Simulation summary

Compound & Symmetry & System & Theory & Result \\
\hline
In$_2$SeS & - & two-dimensional crystal & r2SCAN & hole conductivity effective mass (directional harmonic mean) 4.472 m0 \\
NbTaNa$_2$O$_6$ & R3, No. 146 & +2% biaxial strain parallel to (0001), zero out-of-plane strain & PBEsol & mean nearest-neighbor separation 2.046 Å; smallest first-neighbour distance of tantalum 1.927 Å; distance from tantalum to the furthest atom in its first coordination sphere 2.077 Å \\
tungsten diselenide (WSe$_2$) & - & two-dimensional crystal, +1% equibiaxial in-plane strain & PBEsol & lowest Γ-point phonon frequency excluding acoustic modes (imaginary reported as negative) 172.6 cm-1 \\
GeBi3InTe7 & P3m1 & - & rVV10 & lattice parameter a 4.433 Å; lattice constant c 24.02 Å; ρ 6.936 g cm⁻³; mean nearest-neighbor separation 3.087 Å; smallest first-neighbour distance of germanium 3.054 Å; distance from germanium to the furthest atom in its first coordination sphere 3.067 Å \\
Ga3AlN4 & P-43m & -0.5% uniaxial strain along [111] & PBEsol & lowest Γ-point phonon frequency excluding acoustic modes (imaginary reported as negative) 189.1 cm-1; direction-averaged optical dielectric constant 5.499; mean long-wavelength refractive index 2.345; linear birefringence (e-ray index minus o-ray index) -0.008 \\
Zn$_5$MgO$_6$ & P31m, No. 157 & -1.5% isotropic strain within the (0001) plane & optB88-vdW & calculated band gap 1.1 eV \\
Sn$_3$GeSe$_8$ & P2/m, No. 10 & - & PBE+D3(BJ) & V/N 25 Å^3/atom \\
SnGe2S3 & Cm & - & PET-OMAD-S (machine-learned potential) & ΔH$_f$ -0.3 eV/atom \\